With r²SCAN, we obtain for substitutional Gd on the Pb site in ordered PbZr₀.₅Ti₀.₅O₃ in R3m (Wyckoff 3a site, 9-fold coordinated by O, mean neighbour distance 2.77 Å) (remark: this charge state isn't settled) a nearest-neighbor Gd-O distance (charge state 0) of 2.32 Å and a Gd off-site displacement, q = 0 of 0.07 Å.
Calculations on substitutional Gd on the Be site in wurtzite BeO with HSE06 yield a nearest-neighbor Gd-O distance (charge state +1) of 2.05 Å, a Gd off-site displacement, q = +1 of 0.02 Å, a nearest-neighbor Gd-O distance (charge state 0) of 2.10 Å, a Gd off-site displacement, q = 0 of 0.12 Å, a nearest-neighbor Gd-O distance (charge state -1) of 2.07 Å and a Gd off-site displacement, q = -1 of 0.39 Å.